First-principles data

Q: What does r²SCAN give for filled beta-manganese Mo3Co2N?
A: The ratio of the second-greatest to the greatest of the three principal plasma energies is 1, the share of sunlight that a flat surface absorbs is 36 %, the transmittance of daylight through a film 10 nm thick is 12 %, the plasmonic quality −ε1/ε2 at 633 nm is 0.00, the reflectance at 633 nm is 63 % and the contrast of the reflectance between polarisations at 633 nm is 0 points.

Task: estimate the r²SCAN result for Ti4Rh3 (space group I4/mmm).
Answer: spin polarisation of the current, negative for the minority spin 0.00 %, lowest plasma frequency of any direction 2.42 eV, highest plasma frequency of any direction 4.69 eV, resistivity times mean free path 9.8 10⁻¹⁶ Ω m², resistivity times mean free path, along the best axis 7.5 10⁻¹⁶ Ω m² and resistivity times mean free path, along the worst axis 24.4 10⁻¹⁶ Ω m²

Q: What does r²SCAN give for Pd5AlP (space group P4/mmm)?
A: The volume is 14.7 Å³/atom.

Task: estimate the r²SCAN result for CuMgInTe3 (space group Cc) (temperature: 300, grain: 20).
Answer: lattice thermal conductivity in its best direction at 300 K by the Boltzmann equation in r2SCAN 5.81 W/(m K), mean lattice thermal conductivity with one isotope of each element at 300 K by the Boltzmann equation in r2SCAN 5.52 W/(m K), share of the heat-carrying phonons' scattering that is by four-phonon collisions at 300 K by the Boltzmann equation in r2SCAN 16.7 %, free path beyond which half of the heat is carried at 300 K by the Boltzmann equation in r2SCAN 123.0 nm, lattice thermal conductivity along a at 300 K by the Boltzmann equation in r2SCAN 5.61 W/(m K) and lattice thermal conductivity along b at 300 K by the Boltzmann equation in r2SCAN 4.90 W/(m K)

Q: What does r2SCAN's bands fitted to HSE06's (with spin-orbit coupling) give for LaGaSe2 (space group Pm)?
A: The band gap of the bands used, in HSE06 with spin-orbit coupling is 0.92 eV.

Task: estimate the r²SCAN result for Ga4Al2O9 (space group P-3c1).
Answer: net moment 0.00 μB/atom

Task: estimate the r²SCAN result for Sc4AgZn3 (space group R-3m).
Answer: bulk modulus 84 GPa

Task: estimate the r²SCAN result for La3Al11 (space group Immm).
Answer: bulk modulus 74 GPa